Ba<sub>2</sub>PdO<sub>3</sub> in No. 71, (001) facet, thickness t = 13.2 Å by DFT-PBEsol -> vacuum work function 2.25 eV
Ga<sub>4</sub>TeS<sub>3</sub> in No. 8, atomically thin sheet, 2-layer stack by HSE06+D3 -> cleaving energy 0.20 J/m2
Sr<sub>2</sub>IrInO<sub>6</sub> in No. 12, neutral missing Sr atom, 30-atom cell, chemical potentials of the pure elements by vdW-DF2 (remark: doubtful: it includes the strain energy of another functional's geometry) -> formation enthalpy 7.01 eV
Fe6PtPdNi2 in P4mm, (110) surface, 3.7 Å film by DFT-r2SCAN -> net spin moment 2.13 μ_B/atom
CsHSe, (100)-cut slab, slab thickness of about 10 Å, indexed in the ordered cell, Cs atoms nearest the surface replaced with Tl by DFT-HSE06 -> calculated min. direct gap 2.918 eV
Si<sub>2</sub>Sb<sub>2</sub>Te<sub>3</sub>S<sub>3</sub> in No. 1 by r2SCAN+D3(BJ) -> heat of formation -0.30 eV/atom
Ca<sub>5</sub>Ge<sub>3</sub> in No. 140, neutral He interstitial, 32 atoms/cell by LAK (remark: doubtful: the average over energy may be far from the value at the Fermi level itself, and can even change the other way) -> near-Fermi-level density of states (DOS, window half-width ≈ 0.4 eV) 0.417 states/eV per atom
V6Au in R-3, (10-10) surface, 6.4 Å film by r2SCAN+D3(BJ)-ATM+SOC -> near-Fermi-level density of states (DOS, window half-width ≈ 0.2 eV) 1.174 states/eV per atom
Ta<sub>3</sub>Nb<sub>3</sub>W<sub>2</sub>C<sub>4</sub> in No. 156, neutral missing C atom (next to 6 Ta), 48 atoms/cell by DFT-PBEsol -> near-Fermi-level density of states (DOS, window half-width ≈ 0.4 eV) 0.436 states/eV per atom
La<sub>6</sub>GaSn<sub>2</sub>, (10-10)-cut slab, slab thickness of about 7 Å, indexed in the ordered cell, La atoms nearest the surface replaced with Ce by DFT-r2SCAN -> near-Fermi-level density of states (DOS, window half-width ≈ 0.2 eV) 0.999 states/eV per atom, spin polarization near E<sub>F</sub> 87.28 %, maximum site-projected spin moment 1.445 μB
Sb<sub>2</sub>Ge<sub>2</sub>O<sub>7</sub> in No. 12 by SG4 -> hole effective mass (harmonic mean over directions) 1.324 m0
In2Al3P2As3 in C2, (100) surface, 13.6 Å film by vdW-DF (remark: doubtful: it includes the strain energy of another functional's geometry) -> surface energy γ 0.89 J/m2
SrCoO<sub>2</sub>Br in No. 63, neutral Li interstitial, 30 atoms/cell by DFT-PBEsol -> near-Fermi-level density of states (DOS, window half-width ≈ 0.4 eV) 0.450 states/eV per atom, spin polarization near E<sub>F</sub> -98.23 %, net magnetic moment of the simulation cell (spin only) 11 μB, maximum site-projected spin moment 1.467 μB
MgCd<sub>2</sub>Se<sub>3</sub> in No. 164, (10-10) facet, thickness t = 10.3 Å by DFT-HSE06 -> electron affinity 4.23 eV
W<sub>3</sub>MoS<sub>6</sub>Se<sub>2</sub> in No. 187, neutral missing S atom (site 2 of 3), 36-atom cell, chemical potentials of the pure elements by DFT-HSE06 (remark: doubtful: it includes the strain energy of another functional's geometry) -> formation enthalpy 3.29 eV
Ba<sub>2</sub>GaTe<sub>4</sub> in No. 11, Bi substituting for Te (site 2 of 3), sublattice concentration 1/16 by OFR2 (remark: doubtful: it includes the strain energy of another functional's geometry) -> substitution energy E<sub>sub</sub> 2.18 eV
LiAlMo<sub>2</sub>O<sub>8</sub> in No. 2, Ta substituting for Mo (site 1 of 2), sublattice concentration 1/8 by DFT-PBEsol (remark: doubtful: the cell isn't fully relaxed) -> substitution energy E<sub>sub</sub> -0.32 eV
Cu<sub>4</sub>MnSe<sub>4</sub> in No. 121, (001) facet, thickness t = 16.7 Å by BLYP (remark: doubtful: it includes the strain energy of another functional's geometry) -> surface energy γ 0.37 J/m2
Ta<sub>3</sub>V<sub>8</sub>Au in No. 156, neutral missing Ta atom (next to 1 Au, 3 Ta and 12 V), 36 atoms/cell by LAK -> near-Fermi-level density of states (DOS, window half-width ≈ 0.4 eV) 0.962 states/eV per atom
BiSAt in P21/m, Br substituting for At, 1 in 8 by HSE06+D3(BJ) -> calculated widest gap in the density of states around E<sub>F</sub> 1.920 eV, calculated energy of the lowest unoccupied state relative to the highest occupied state 1.920 eV
SnCoGe in No. 216 by DFT-r2SCAN -> near-Fermi-level density of states (DOS, window half-width ≈ 0.4 eV) 0.564 states/eV per atom
Sr<sub>2</sub>HgPBi in No. 11, neutral antisite P on the Hg sublattice, 30 atoms/cell by DFT-r2SCAN -> greatest distance moved by any host atom 0.340 Å
CoGaGe in No. 129, (001) facet, thickness t = 10.9 Å by DFT-r2SCAN -> near-Fermi-level density of states (DOS, window half-width ≈ 0.2 eV) 0.403 states/eV per atom, maximum site-projected spin moment 0.767 μB
Fe<sub>4</sub>Ni, (10-11)-cut slab, ~8 Å slab cut parallel to {733} of the cubic parent structure, with Cu occupying the outermost Fe sites by DFT-r2SCAN -> near-Fermi-level density of states (DOS, window half-width ≈ 0.2 eV) 0.733 states/eV per atom, spin polarization near E<sub>F</sub> -60.13 %, maximum site-projected spin moment 3.065 μB